HISS gives an O vacancy with added Cl near the Al2O3/As-terminated In0.5Ga0.5As(001) interface (a-Al2O3, 1.0 Å from interface 1 = upper As-terminated In0.5Ga0.5As(001) surface in contact with Al2O3) (remark: one site in one model; a metastable level in HSE06; the defect moves or rebonds away from this site; includes a wider rearrangement of the stack; the same calculation in HSE06 missed its lab check) an E(0/-1) − E_V, with E_V of In0.5Ga0.5As of 0.45 eV.
r2SCAN+rVV10 predicts that a surface Zn atom (bonded to 3 O, and to O of the adsorbate; 1.3 Å below the adsorbate-free surface's top heavy atom) beside the adsorbed product of the step O-SnMe3* + H2O → O-SnMe2(OH)* + CH4 (earlier: SnMe4 binds at O-H and loses Me as CH4) on (0001)-oriented wurtzite-phase ZnO, surface-hydroxylated to 5.6 bridging OH groups/nm² (surface coverage 0.92 nm⁻²) (remark: the slab has an unscreened polarization field; the product may have lower forms) has a shortest Zn–O bond length of 1.95 Å, a length of the longest zinc–oxygen bond of 1.97 Å and a bond length between surface Zn and adsorbate O of 2.03 Å.
r2SCAN predicts that an O–C defect pair (O_N–C_N) in h-boron nitride (at the experimental lattice parameters, charge state 0) (remark: such values missed their lab check) has an initial-state N 1s core-level binding-energy shift relative to the perfect crystal (single atom 2.2 Å from the defect center, lower value of the 2 inequivalent sites at that distance) of 0.02 eV, an initial-state N 1s core-level binding energy shift relative to the pristine crystal for an atom 2.2 Å from the defect center (higher value of 2 inequivalent site types at that distance) of 0.09 eV, an average change in nitrogen 1s binding energy from its perfect-crystal value for 2 atoms 3.3 Å from the defect center (initial-state approximation) of 0.52 eV, an average change in nitrogen 1s binding energy from its perfect-crystal value for 2 atoms 3.4 Å from the defect center (initial-state approximation) of -0.41 eV, an initial-state N 1s core-level binding energy shift relative to the pristine crystal for an atom 3.7 Å from the defect center of 0.56 eV and an initial-state N 1s core-level binding energy shift relative to the pristine crystal for an atom 3.8 Å from the defect center of -0.47 eV.
BEEF-vdW on rev-vdW-DF2 geometries gives an ordered monolayer of the amine C8H19N (R-NH2 → RNH2*, R = octyl) on pristine (110) surface of rutile SnO2 (remark: not checked against measurements; sensitive to the slab's thickness; a small difference, which magnifies errors) a ΔE per added molecule (2.33 → 3.11 molecules/nm², ΔE < 0 favorable) of -1.1 eV.